DFT results

freestanding (001)-oriented ZrO2 thin film 6 cation layers thick, cut from the ferroelectric orthorhombic Pca2_1 phase, polar axis c, 1×2 cell, with 2 × (OH⁻ added on the positive face and H⁺ added on the negative face), doped with 2 N for O and 1 O vacancy per 53 Å² cell, dopants in the outermost cation layer at the polarization's negative face
functional: r²SCAN+rVV10
remark: not checked against measurements
shortest distance from O vacancy to N: 2.45 Å
shortest distance from N to N: 3.33 Å
mean change in the bond vectors far from the dopants: 0.01 Å